| formula | symmetry | system | theory | remark | result |
|---|---|---|---|---|---|
| Mn2Co (001) | I41/amd | 5.2 Å slab | r2SCAN meta-GGA | not the ground state | net moment 3.29 μB per atom |
| CsBeF3 (001) | P212121 | 12.9 Å slab | DFT (PBEsol) | - | ionization potential 7.16 eV |